Simulation summary

Within r2SCAN, the TaRh3 (10-10) surface (P63/mmc, No. 194) (9.5 Å thick) is found to have a workfunction of 4.42 eV.